DFT results

At the DFT (LDA) level, MoSnS4 [P-6m2] (remark: doubtful: the cell is unstable against strain in DFT) shows a shear modulus (Hill average) of 25.07 GPa, a Young's modulus (Hill average) of 65.94 GPa, an elastic constant C11 of 187.0 GPa, an elastic constant C12 of 61.14 GPa, an elastic constant C13 of 17.13 GPa and an elastic constant C33 of 63.06 GPa.

At the SevenNet-0 (machine-learned potential) level, KAuSeO6 [P312] shows a shear modulus (Hill average) of 19.53 GPa, a Young's modulus (Hill average) of 52.03 GPa, an elastic constant C11 of 128.5 GPa, an elastic constant C12 of 89.92 GPa, an elastic constant C13 of 19.79 GPa and an elastic constant C33 of 47.29 GPa.

According to DFT-PBE, Hg2ZnS3 [P3m1] (cell parameters taken from Cd2ZnS3) (remark: doubtful: the k-mesh, or the interpolation on it, may be too coarse) has a shear modulus (Hill average) of 17.69 GPa, a Young's modulus (Hill average) of 48.33 GPa, an elastic constant C11 of 84.37 GPa, an elastic constant C12 of 45.80 GPa, an elastic constant C13 of 44.70 GPa and an elastic constant C33 of 104.6 GPa.

According to MACE-MPA-0 (machine-learned potential), Sr2HfNbO6 [P4/mmm] has a shear modulus (Hill average) of 82.76 GPa, a Young's modulus (Hill average) of 212.2 GPa, an elastic constant C11 of 330.7 GPa, an elastic constant C12 of 74.92 GPa, an elastic constant C13 of 82.30 GPa and an elastic constant C33 of 318.2 GPa.

According to PET-MAD-S 1.6 (machine-learned potential), IrMoO5 [Pmma] has a shear modulus (Hill average) of 59.01 GPa, a Young's modulus (Hill average) of 161.9 GPa, a Poisson's ratio (Hill average) of 0.372, a longitudinal speed of sound in a polycrystal of 6.171 km/s, a transverse speed of sound in a polycrystal of 2.789 km/s and an elastic Debye temperature of 414.7 K.

At the SevenNet-l3i5 (machine-learned potential) level, Ag4In4Se7S [R3m] shows a shear modulus (Hill average) of 9.41 GPa, a Young's modulus (Hill average) of 26.78 GPa, an elastic constant C11 of 88.06 GPa, an elastic constant C12 of 43.89 GPa, an elastic constant C13 of 44.11 GPa and an elastic constant C33 of 81.27 GPa.

According to MACE-MPA-0 (machine-learned potential), CeZr3 [Pm-3m] has a shear modulus (Hill average) of 19.26 GPa, a Young's modulus (Hill average) of 53.00 GPa, an elastic constant C11 of 80.33 GPa, an elastic constant C12 of 66.79 GPa, an elastic constant C44 of 37.47 GPa and a Poisson's ratio (Hill average) of 0.376.

At the PET-OMat-S (machine-learned potential) level, HfZrN2 [P-6m2] shows a shear modulus (Hill average) of 125.1 GPa, a Young's modulus (Hill average) of 317.6 GPa, an elastic constant C11 of 426.4 GPa, an elastic constant C12 of 138.1 GPa, an elastic constant C13 of 90.60 GPa and an elastic constant C33 of 585.1 GPa.

At the PET-MAD-S 1.6 (machine-learned potential) level, VMoC2 [P4/mmm] (cell parameters taken from VNbC2) shows a shear modulus (Hill average) of 123.4 GPa, a Young's modulus (Hill average) of 313.6 GPa, an elastic constant C11 of 363.6 GPa, an elastic constant C12 of 190.1 GPa, an elastic constant C13 of 119.1 GPa and an elastic constant C33 of 474.5 GPa.

According to SevenNet-0 (machine-learned potential), AlNbO4 [Imm2] has a shear modulus (Hill average) of 29.18 GPa, a Young's modulus (Hill average) of 80.99 GPa, a Poisson's ratio (Hill average) of 0.388, a longitudinal speed of sound in a polycrystal of 7.346 km/s, a transverse speed of sound in a polycrystal of 3.143 km/s and an elastic Debye temperature of 409.5 K.

At the Stillinger-Weber (force field) level, CdHg4S5 [P3m1] shows a shear modulus (Hill average) of 27.21 GPa, a Young's modulus (Hill average) of 71.91 GPa, an elastic constant C11 of 105.4 GPa, an elastic constant C12 of 49.70 GPa, an elastic constant C13 of 45.52 GPa and an elastic constant C33 of 110.7 GPa.

According to PET-OMat-S+D3(BJ) (machine-learned potential), LuCuNI [P3m1] has a shear modulus (Hill average) of 36.23 GPa, a Young's modulus (Hill average) of 94.46 GPa, an elastic constant C11 of 152.8 GPa, an elastic constant C12 of 68.44 GPa, an elastic constant C13 of 43.95 GPa and an elastic constant C33 of 116.7 GPa.

At the AM05 level, cubic AlP shows a shear modulus (Hill average) of 46.03 GPa, a Young's modulus (Hill average) of 116.9 GPa, an elastic constant C11 of 126.2 GPa, an elastic constant C12 of 63.84 GPa and an elastic constant C44 of 59.74 GPa.

At the CHGNet 0.3.0 (machine-learned potential) level, InBiFe2O6 [R3] shows a shear modulus (Hill average) of 42.50 GPa, a Young's modulus (Hill average) of 111.1 GPa, an elastic constant C11 of 181.2 GPa, an elastic constant C12 of 89.95 GPa, an elastic constant C13 of 60.16 GPa and an elastic constant C33 of 116.3 GPa.

At the AM05 level, LiBiH6 [R-3] shows a shear modulus (Hill average) of 7.89 GPa, a Young's modulus (Hill average) of 18.68 GPa, an elastic constant C11 of 18.83 GPa, an elastic constant C12 of 0.79 GPa, an elastic constant C13 of 7.74 GPa and an elastic constant C33 of 21.20 GPa.

According to DFT-PBE, In2GaSb3 [Cm] (remark: doubtful) has a shear modulus (Hill average) of 21.02 GPa, a Young's modulus (Hill average) of 53.37 GPa, a Poisson's ratio (Hill average) of 0.270, a Vickers hardness (empirical estimate) of 3.174 GPa, a longitudinal speed of sound in a polycrystal of 3.524 km/s and a transverse speed of sound in a polycrystal of 1.978 km/s.